- KCd4P3 (R-3m), +3% biaxial strain in the (0001) plane: PBEsol wavenumber of the lowest-lying optical phonon at the Brillouin zone centre (negative if imaginary) 37.68 cm^-1
- Sn2PbBaO6 (Amm2): r2SCAN wavenumber of the lowest-lying optical phonon at the Brillouin zone centre (negative if imaginary) -26.69 cm^-1
- GaIn2Sb3 (I-4m2): LDA wavenumber of the lowest-lying optical phonon at the Brillouin zone centre (negative if imaginary) 39.19 cm^-1
- Sb2Te3 (diantimony tritelluride) (R-3m), 8 GPa: PET-MAD-S 1.6+D3(BJ) (machine-learned potential) wavenumber of the lowest-lying optical phonon at the Brillouin zone centre (negative if imaginary) 68.03 cm^-1
- ordered Sc1.5Al0.5YN3 (Cm): SevenNet-l3i5+D3(BJ) (machine-learned potential) wavenumber of the lowest-lying optical phonon at the Brillouin zone centre (negative if imaginary) -62.48 cm^-1
- BaTiS3 (barium titanium trisulfide) (P3m1): MACE-MPA-0 (machine-learned potential) wavenumber of the lowest-lying optical phonon at the Brillouin zone centre (negative if imaginary) 69.86 cm^-1
- IrRhO4 (Cmmm): MACE-MPA-0 (machine-learned potential) wavenumber of the lowest-lying optical phonon at the Brillouin zone centre (negative if imaginary) 114.9 cm^-1
- Bi2Te2Se (R-3m), -1.5% biaxial strain parallel to (0001): SevenNet-0+D3(BJ) (machine-learned potential) wavenumber of the lowest-lying optical phonon at the Brillouin zone centre (negative if imaginary) 33.00 cm^-1
- KClF4 (potassium tetrafluorochlorate(III)) (I4/mcm): PBEsol wavenumber of the lowest-lying optical phonon at the Brillouin zone centre (negative if imaginary) 60.29 cm^-1, orientationally averaged electronic relative permittivity εr,∞ 2.290, orientationally averaged refractive index in the long-wavelength limit 1.513, optical anisotropy Δn (ne − no) 0.111
- LiGaO2 (P4/mmm), +0.8% uniaxial strain along [001]: SevenNet-l3i5+D3(BJ) (machine-learned potential) wavenumber of the lowest-lying optical phonon at the Brillouin zone centre (negative if imaginary) 117.9 cm^-1
- ordered InSe0.5S0.5, 2D form, in-plane εxx = εyy = -1.2%: PET-MAD-S 1.6 (machine-learned potential) wavenumber of the lowest-lying optical phonon at the Brillouin zone centre (negative if imaginary) 37.31 cm^-1
- Ba2ZrTiO6 (P4mm), -1.5% biaxial strain in the (001) plane: PBEsol wavenumber of the lowest-lying optical phonon at the Brillouin zone centre (negative if imaginary) 90.19 cm^-1, orientationally averaged electronic relative permittivity εr,∞ 5.338, orientationally averaged refractive index in the long-wavelength limit 2.310, optical anisotropy Δn (ne − no) -0.100